Calculated properties

thermal ALD of Cu on Cu(111) using Cu(dmap)2 followed by Al(CH$_3$)$_3$, doses: 10 Pa for 2 s then 100 Pa for 10 s, with 5 s purges, dmap: 1-dimethylamino-2-propoxide | a mean-field microkinetic model on r2SCAN+rVV10//rev-vdW-DF2 (worse than guessing on published processes) (remark: this model missed its lab check; deposition by the precursor itself is probably false at low temperatures; the precursor already loosens a ligand as it lands; the model has no sink for the precursor's carbon, so any that stays limits growth; unlimited, CVD-like growth from an endless supply of gas, with solid AlN favoured) | net growth per cycle (GPC) of Cu at 400 °C 120000 atoms/nm²